First-principles data

| formula | case | method | remark | bond distance R(C–H) [angstrom] | bond distance R(C–O) [angstrom] | bonded C–C distance [angstrom] | z − z(top heavy atom of the adsorbate-free surface) [angstrom] |
|---|---|---|---|---|---|---|---|
| (0001) surface of β-Si$_3$N$_4$ with 6.0 F/nm² and 6.0 NH/nm² | C atom (bonded to H, O and 2 C) of intact adsorbed AlMe2(OiPr), coverage 0.67 per nm² | r2SCAN+rVV10 | at best metastable, as a reacted form is lower | 1.10 | 1.42 | 1.52 | 2.3 |